1. WSSe bilayer at 50% of the way from AbA BcB to AbA CaC stacking, upper layer S-W-Se and lower layer Se-W-S (bottom to top), at -2% biaxial strain, sites lettered from the bottom, anions in capitals: HSE06-D3(BJ) on r2SCAN+rVV10 geometries (remark: not checked against measurements; sensitive to the layer spacing, which this method didn't relax) energy relative to AbA BcB stacking 26.03 meV per unit cell